First-principles data

| formula | space group | system | method | remark | result |
|---|---|---|---|---|---|
| Sn7Ge6Si3 | Pm, monoclinic | neutral Ge monovacancy (VGe) (site 4 of 6), 32-atom cell | DFT (r2SCAN) | - | mean outward relaxation of the nearest neighbours around the defect -0.517 Å; largest displacement magnitude among host-lattice atoms 2.332 Å |
| Cu19Ag | P-1, triclinic | Li dopant on a Cu site (LiCu) (site 9 of 10), 1 in 38 | BLYP | - | DOS within ~0.4 eV of EF 0.276 states/eV per atom |
| rhombohedral Al8Mn5 | - | Pd dopant on a Mn site (PdMn) (next to 6 Al and 6 Mn), 1 in 10 | DFT (PBEsol) | doubtful | DOS within ~0.4 eV of EF 0.614 states/eV per atom; degree of spin polarisation around EF -10.69 %; total spin moment per cell 5.731 Bohr magnetons; highest spin magnetic moment among all atomic sites 1.521 Bohr magnetons |
| TaSn2SSe5 | P3m1 | neutral Se vacancy (site 4 of 5), 36-atom cell, from the pure elements | r²SCAN+rVV10 | - | E_form 1.62 eV |
| ZrCuF6 (100) | C2/m, monoclinic | 8.6 Å film | r²SCAN+rVV10 | doubtful: it includes the strain energy of another functional's geometry | surface energy 0.77 J/m^2 |
| InGa3Al2N6 | C2 | - | DFT (PBEsol) | - | compression modulus 182 GPa |
| AuWTa | - | thin (100)-oriented layer, about 8 Å thick | DFT (PBEsol) | - | work function φ 4.35 eV |
| Ga4Pt2Pd2La3 | Immm, orthorhombic | - | PET-MAD-S 1.6 (machine-learned potential) | - | volume per atom 21.5 Å³ per atom |